Crystal, Symmetry, System, Functional, Remark, Result
Ca2CN2BrI, Cm, -, PBEsol, doubtful, reciprocal of the direction-averaged inverse hole effective mass 0.884 m0
orthorhombic ordered ZnS₀.₂₅Se₀.₅Te₀.₂₅, #25, under +3.6% shear between [100] and [010], r²SCAN, -, calculated Eg (direct) 1.538 eV